[GGA-PBEsol] isolated Cu atom adsorbed at the B-type ledge of Zr(0001) (triangular microfacet geometry): nearest-neighbour distance to Zr at the foot of the step = 2.60 angstrom, magnitude of the Hirshfeld spin moment at the step's foot = 0.00 μ_B